Computed values

Within r2SCAN, AuAg3Y4(100) surface [#123] (outermost layer 4 Y, subsurface Ag3Au and, on the other side, outermost layer Ag3Au, subsurface 4 Y) is found to have a mean specific surface energy of 1.31 J/m2 and an average of the principal surface stresses (mean of both faces, tension positive) of 0.7 N/m. A cadmium vacancy (V_{Cd}) in Cd4Te2SeS [#121] was studied in r²SCAN+rVV10 with HSE06 band edges (remark: further charges may be stable), where its emission linewidth at room temperature for electron capture by the -1 charge state equals 0.22 eV.